First-principles data

Crystal & Symmetry & System & experiment & Theory & Remark & Result \\
\hline
(010)-oriented Bi$_2$Sb$_2$Se$_3$Te$_3$ surface & Cm & 8.4 Å thick film & - & PBEsol & - & EA 3.92 eV \\
ordered Sn$_{0.5}$Ge$_{0.25}$Si$_{0.25}$ & P$\bar{4}$m2 & ε$_{biaxial}$ = +0.5%, strain plane (001) & - & PBEsol & - & lattice constant a 4.306 Å; lattice constant c 6.012 Å \\
(100)-oriented BaLaGaO$_4$ surface & I4mm & 7.9 Å thick film & - & PBE0@PBE & - & ionisation energy 5.96 eV \\
WS$_2$ (tungsten(IV) sulfide) & - & substitutional Mo on the W site ($\mathrm{Mo_{W}}$) in a sheet, 1 out of 12 & - & r²SCAN & doubtful: it includes the strain energy of another functional's geometry & substitution energy -0.23 eV \\
In$_2$Ga$_2$AlP$_5$ & Cm & neutral P vacancy defect ($\mathrm{Vac_{P}}$) (site 5 of 5), 30-atom supercell, referenced to the pure elements & - & PBE & doubtful: it includes the strain energy of another functional's geometry & formation energy E$_f$ 2.82 eV \\
ordered Ta$_{0.5}$Nb$_{0.5}$P & Pc & - & - & PBEsol & doubtful & computed energy gap between occupied and unoccupied states 0.217 eV \\
LuTlPI & - & S substituting for I in a sheet, 11.1% S & - & AM05 & - & computed width of the largest electronic gap close to E$_F$ 1.861 eV; computed energy gap between occupied and unoccupied states 0.000 eV \\
(11$\bar{2}$0)-oriented GaAlNAs surface & R3m & 7.1 Å thick film & - & PBE & - & ionisation energy 4.84 eV \\
ScAlO$_3$ (scandium orthoaluminate) & R$\bar{3}$ & - & ScAlO3 (perovskite, Pnma): shear modulus 140 GPa (isotropic aggregate) & MACE-MPA-0+D3(BJ) (machine-learned potential) & - & polycrystalline shear modulus in the Voigt-Reuss-Hill approximation 99.36 GPa; aggregate Young's modulus Y (VRH) 256.2 GPa; elastic tensor component C$_{11}$ 359.6 GPa; elastic tensor component C$_{12}$ 158.3 GPa; elastic tensor component C$_{13}$ 118.0 GPa; elastic tensor component C$_{33}$ 324.2 GPa \\
TaNbCN & R3m & neutral N vacancy defect ($\mathrm{Vac_{N}}$), 28-atom supercell, referenced to the pure elements & - & MACE-MPA-0 (machine-learned potential) & - & formation energy E$_f$ 1.50 eV \\
HfZrCrN3 & P3m1 & neutral N interstitial, 36-atom cell & - & PBE & - & D(E) averaged from about 0.4 eV below to about 0.4 eV above E$_F$ 0.284 states/eV per atom; spin polarisation near the Fermi level 9.38 %; total spin moment per cell 0.826 μB; maximum atom-resolved spin moment 2.087 μB \\
InAs & P3m1 & N substituting for As, 1 in 18 & - & PBEsol & doubtful & substitution energy 1.22 eV \\